Calculated properties

CCSD(T)//ωB97X-D3(BJ) predicts that the gas-phase dissociative electron attachment e⁻ + Hf(NMe2)(OH)3 → Hf(NMe2)(OH)2⁻ + OH (remark: not checked against measurements) has an E$_{th}$ (thermochemical, 0 K) of 5.16 eV. DFT-r2SCAN predicts that an O atom (bonded to 2 In and 1 Ga; 3.53 Å from the defect) at an O vacancy (charge +2; the missing O was bonded to 1 In and 2 Ga; nearest metals Ga at 2.4 Å, In at 2.5 Å, Ga at 2.5 Å, In at 3.1 Å and Ga at 3.6 Å) in amorphous In-Ga oxide (In:Ga = 1:2) (remark: not checked against measurements; a learned potential made the glass; includes a lasting rearrangement of the glass; without the cell's charged background, about 0.2 eV higher per unit of positive charge; with the core hole its sign may differ) has an O 1s binding energy shift without final-state effects, relative to the O average in the defect-free film of 0.14 eV and an initial-state O 1s core-level binding energy shift relative to the same atom in the defect-free structure of 0.24 eV. TASK on r2SCAN geometries gives diamond-cubic Ge (Fd-3m) with 3.12% of its atoms replaced by Se (1.4×10²¹ cm⁻³) (neutral dopants in a periodic supercell, undoped r2SCAN lattice parameters, without SOC, CBM taken at L) (remark: not checked against measurements; its carriers are neither clearly free nor bound) an undoped-host Γ-valley offset E$_Γ$ − E$_c$ of -0.077 eV and an energy of the Δ valley (0.81 of the way from Γ to X) above the conduction band minimum in the undoped host of 0.439 eV. PBEsol ΔSCF on r2SCAN+rVV10 geometries gives an Ir atom (in a molecule with no bond to the surface; bonded to 9 C) of intact adsorbed (1,5-cyclooctadiene)(ethylcyclopentadienyl)iridium on α-cristobalite SiO$_2$(101) slab with single (Q3) silanols at a coverage of 4.9 nm⁻² (adsorption density 0.61 nm⁻²) (remark: not checked against measurements; less sure for a transition metal in a compound) a core-level Ir 4f7/2 binding-energy shift (relative to Ir bonded to 9 C in gaseous Ir(EtCp)(cod)) of 0.22 eV. RPBE//rev-vdW-DF2 predicts that SiH3SiH2SiH2 adsorbed on Si-terminated TaSi2(10-12) precovered with 7.9 Br per nm² (1.53 nm² cell) (remark: the same calculation in rev-vdW-DF2 missed its lab check on clean surfaces; the surface itself rearranges; the layer rearranges into a higher form than its reference, and a lower one may exist; an adsorbed state may be short-lived; the layer has a lower arrangement that the search missed; may include a further rebuilding of the surface) has a change in adsorption energy relative to the clean surface (positive = weaker binding) of 1.71 eV. RPBE-D3//r2SCAN+rVV10 predicts that GaMe3 adsorbed on bare α-Al2O3(1-102) (not dissociated, surface concentration 0.82E14 cm-2) (remark: not checked against measurements) has an E$_{ads}$ (negative for stable adsorption) of -1.42 eV. r2SCAN+rVV10 predicts that polar orthorhombic (Pca21) ZrO2 with Ce on 12.5% of the cation sites ((111) film at +2% biaxial strain, one quasi-random Zr28Ce4O64 cell, uniform polarization reversal with oxygen crossing the cation planes, through Pbcm) (remark: not checked against measurements) has an energy barrier for polarization reversal of 145.1 meV per formula unit, an energy offset of the reversed-polarization state from the starting state, without dopant migration of -6.3 meV per formula unit, a spontaneous polarization P$_s$ (half the switched charge along c) of 75.1 μC/cm2 and an OOP spontaneous polarization of 42.7 μC/cm2. DFT-r2SCAN gives an O atom (bonded to 3 In and 1 Zn at 2.00 to 2.18 Å) in amorphous mixed oxide of indium, gallium and zinc in the atomic proportions 4:1:1 (pristine, quenched model 5) (remark: such values missed their lab check; a learned potential made the glass) a nuclear quadrupole coupling constant C_Q of ¹⁷O of 1.61 MHz and an EFG asymmetry parameter η of 0.30. DFT-r2SCAN predicts that the $\mathrm{V_{O}}$-$\mathrm{N_{O}}$ complex in rhombohedral LaAlO$_3$ (R-3c, no. 167) (minimum-energy configuration at every charge state) (remark: its two charges lie on unlike sites or axes; not checked against measurements) has an E(+/0) - E$_{VBM}$ of 2.96 eV. DFT-HSE06 predicts that defect complex of an oxygen vacancy and an added nitrogen atom near the a-HfO$_2$/a-SiO$_2$ heterointerface (model 2) (distance from interface 1 into the amorphous HfO$_2$: 0.3 Å) (remark: one site in one model; this method missed its lab check) has a (+1/0) charge transition level above the VBM of amorphous HfO$_2$ of 2.32 eV and a (0/-1) charge transition level above the VBM of amorphous HfO$_2$ of 2.49 eV. r2SCAN on HSE06 geometries gives Ca on Y's site next to Si on Y's site in cubic Y2O3 (Ia-3) (charge -1, spin 1/2, on the Y site with 6 O at a mean 2.28 Å and the Y site with 6 O at a mean 2.28 Å, about C1 symmetry, nucleus: O with 4 Y at 2.21 to 2.30 Å, 4.18 Å from the atom with the most spin) (remark: this charge is never the stable one) an atomic spin population (Voronoi partitioning) of 0.059 electrons. r2SCAN+rVV10 predicts that wurtzite AlN with P on 8.33% of the anion sites (stress-free, Al48P4N44 cell, uniform polarization reversal through the layered hexagonal structure) has a mean anion displacement relative to the cations of 1.192 angstrom and an effective charge per anion over the polarisation reversal path of -2.93 e. harmonic transition-state theory on RPBE//rev-vdW-DF2 gives the reaction Al(CH3CH(CH2)CH3)(acac)* → Al(CH3CH(CH2)CH3)* + acac* on Al-terminated Ni2Al3(10-11) (acac: acetylacetonate) a log10(k$_1$/s⁻¹), forward step, T = 200 °C of 4.6, a log10(k$_1$/s⁻¹), forward step, T = 300 °C of 6.3, a log10(k$_1$/s⁻¹), forward step, T = 400 °C of 7.4 and a lg(k$_{rev}$/s⁻¹) at 300 °C, site-normalised, unit coverages of 4.8. HSE06 on r2SCAN+rVV10 geometries predicts that vacancy-compensated Er-doped HfO$_2$ (monoclinic, P21/c) with 6.25% Er on cation sites and 1.56% vacancies on O sites (film constrained in plane to the (111) net of the polar phase, biaxially strained by +2%, own lowest-energy orientation, alloy modeled by one Hf$_{30}$Er$_2$O$_{63}$ SQS) (remark: not checked against measurements) has a total energy difference with respect to the Pca2_1 ferroelectric film of 8.3 meV per formula unit. r2SCAN on HSE06 geometries predicts that the point defect $\mathrm{Fe_{Ge}}$ in diamond-cubic Ge (Fd-3m, no. 227) (at the measured lattice, charge -2, spin 2, about D2d symmetry, nucleus: Ge with 4 Ge at 2.43 to 2.45 Å, 6.17 Å from the atom with the most spin, mean of 4 alike) (remark: the isotropic part lacks core polarization) has an a$_{iso}$(⁷³Ge) of -2.24 MHz and an anisotropic ⁷³Ge hyperfine coupling constant b (A∥ = a + 2b) of -0.10 MHz. DFT-r2SCAN gives polar o-ZrO$_2$ co-doped with cation-site La (6.25%) and anion-site F (3.12%) (σ = 0, Zr$_{30}$La$_2$O$_{62}$F$_2$ SQS (one configuration), homogeneous P reversal through P4_2/nmc) (remark: not checked against measurements) an energy barrier for polarization reversal of 37.0 meV per formula unit, an energy offset of the reversed-polarization state from the starting state, without dopant migration of 13.6 meV per formula unit and a spontaneous polarization P$_s$ (half the switched charge along c) of 45.6 μC/cm2.